DFT results

LDA on r²SCAN geometries gives the extrinsic stacking fault (ESF) on (0001) in Ge in P63/mmc (remark: not checked against measurements) a planar fault energy of -118 mJ/m².

PBEsol on r²SCAN geometries gives the intrinsic I2 fault on the (0001) plane in InN in P63mc (2×10²⁰ e⁻/cm³ in the conduction band) (remark: not checked against measurements) a planar fault energy of 66.9 mJ/m².